Simulation summary

Q: What does BEEF-vdW on rev-vdW-DF2 geometries give for an ordered monolayer of the carboxylic acid C7H5F9O2 (R-COOH → RCOO* + ½ H2, R = 1H,1H,2H,2H-perfluorohexyl) on pristine (111) facet of Al (2.9 × 10¹⁴ molecules/cm², 1 per cell) (remark: not checked against measurements)?
A: The work function of the uncoated surface is 4.26 eV.

Q: What does optB88-vdW on rev-vdW-DF2 geometries give for an ordered monolayer of C6H6O (R-OH → RO* + ½ H2, R = phenyl) on pristine (111) facet of Pt (3.75 × 10¹⁴ molecules/cm², 1 per cell) (remark: not checked against measurements; noisy by about 0.05 eV)?
A: The work function of the uncoated surface is 6.00 eV.

Task: estimate the optB88-vdW on rev-vdW-DF2 geometries result for an ordered monolayer of the carboxylic acid C19H38O2 (R-COOH → RCOO* + ½ H2, R = octadecyl) on pristine (110) facet of Cu (4.46 × 10¹⁴ molecules/cm², 2 per cell) (remark: not checked against measurements; noisy by about 0.05 eV).
Answer: work function of the uncoated surface 4.74 eV

Q: What does rev-vdW-DF2 give for an ordered monolayer of the phosphonic acid C11H25O3P (R-PO(OH)2 → RPO3H* + ½ H2, R = undecyl) on pristine (111) facet of Ir (3.93 × 10¹⁴ molecules/cm², 1 per cell) (remark: not checked against measurements)?
A: The work function of the uncoated surface is 5.78 eV.

Q: What does rev-vdW-DF2 give for an ordered monolayer of the thiol C18H38S (R-SH → RS* + ½ H2, R = octadecyl) on pristine (0001) facet of Ti (4.49 × 10¹⁴ molecules/cm², 1 per cell) (remark: not checked against measurements; r2SCAN+rVV10's magnetism here may be an artefact)?
A: The work function of the uncoated surface is 4.60 eV.

Q: What does optB88-vdW on rev-vdW-DF2 geometries give for an ordered monolayer of the thiol C6H6S (R-SH → RS* + H*, R = phenyl, H* on a surface anion) on bare RuO2(110) (2.55 molecules per nm², 1 per cell) (remark: not checked against measurements; r2SCAN+rVV10's magnetism here may be an artefact; noisy by about 0.05 eV)?
A: The work function of the uncoated surface is 5.75 eV.

Q: What does r2SCAN+rVV10 on rev-vdW-DF2 geometries give for an ordered monolayer of the phosphonic acid C6H7O3P (R-PO(OH)2 → RPO3H* + ½ H2, R = phenyl) on pristine (110) facet of Nb (3.72 × 10¹⁴ molecules/cm², 2 per cell) (remark: not checked against measurements)?
A: The work function of the uncoated surface is 4.67 eV.

Q: What does r2SCAN+rVV10 on rev-vdW-DF2 geometries give for an ordered monolayer of the carboxylic acid C13H26O2 (R-COOH → RCOO* + ½ H2, R = dodecyl) on pristine Ta-terminated θ-TaN (0001) surface (4.48 × 10¹⁴ molecules/cm², 1 per cell) (remark: not checked against measurements)?
A: The work function of the uncoated surface is 5.25 eV.

Q: What does optB88-vdW on rev-vdW-DF2 geometries give for an ordered monolayer of the phosphonic acid C6H2F5O3P (R-PO(OH)2 → RPO3H* + ½ H2, R = pentafluorophenyl) on pristine (111) facet of Rh (3.22 × 10¹⁴ molecules/cm², 2 per cell) (remark: not checked against measurements; noisy by about 0.05 eV)?
A: The work function of the uncoated surface is 5.45 eV.

Q: What does r2SCAN+rVV10 on rev-vdW-DF2 geometries give for an ordered monolayer of the carboxylic acid C5H10O2 (R-COOH → RCOO* + ½ H2, R = butyl) on uncoated beta-Mo2N(001) (3.69 × 10¹⁴ molecules/cm², 2 per cell) (remark: not checked against measurements; r2SCAN+rVV10's magnetism here may be an artefact)?
A: The work function of the uncoated surface is 3.80 eV.

Task: estimate the optB88-vdW on rev-vdW-DF2 geometries result for an ordered monolayer of the carboxylic acid C19H38O2 (R-COOH → RCOO* + ½ H2, R = octadecyl) on clean tetragonal W2N(001) with the β-Mo2N structure (3.64 × 10¹⁴ molecules/cm², 2 per cell) (remark: not checked against measurements; noisy by about 0.05 eV).
Answer: work function of the uncoated surface 4.24 eV

Task: estimate the r2SCAN+rVV10 on rev-vdW-DF2 geometries result for an ordered monolayer of the phosphonic acid C6H7O3P (R-PO(OH)2 → RPO3* + H2, R = phenyl) on clean RuAl(110) surface (3.19 × 10¹⁴ molecules/cm², 2 per cell) (remark: not checked against measurements; r2SCAN+rVV10's magnetism here may be an artefact).
Answer: work function of the uncoated surface 4.82 eV

Task: estimate the optB88-vdW on rev-vdW-DF2 geometries result for an ordered monolayer of the carboxylic acid C12H22O2 (R-COOH → RCOO* + ½ H2, R = undec-10-enyl) on pristine (110) facet of Mo (4.77 × 10¹⁴ molecules/cm², 1 per cell) (remark: not checked against measurements; noisy by about 0.05 eV).
Answer: work function of the uncoated surface 4.85 eV

Q: What does rev-vdW-DF2 give for an ordered monolayer of the carboxylic acid C13H23F3O2 (R-COOH → RCOO* + ½ H2, R = 12,12,12-trifluorododecyl) on pristine (110) facet of Ta (3.26 × 10¹⁴ molecules/cm², 1 per cell) (remark: not checked against measurements)?
A: The work function of the uncoated surface is 5.00 eV.

Task: estimate the optB88-vdW on rev-vdW-DF2 geometries result for an ordered monolayer of the carboxylic acid C5H10O2 (R-COOH → RCOO* + ½ H2, R = butyl) on clean NiAl(110) surface (3.46 × 10¹⁴ molecules/cm², 2 per cell) (remark: not checked against measurements; noisy by about 0.05 eV).
Answer: work function of the uncoated surface 4.88 eV

Task: estimate the optB88-vdW on rev-vdW-DF2 geometries result for an ordered monolayer of the carboxylic acid C13H26O2 (R-COOH → RCOO* + ½ H2, R = dodecyl) on pristine (111) facet of Ni (5.5 × 10¹⁴ molecules/cm², 2 per cell) (remark: not checked against measurements; noisy by about 0.05 eV).
Answer: work function of the uncoated surface 5.39 eV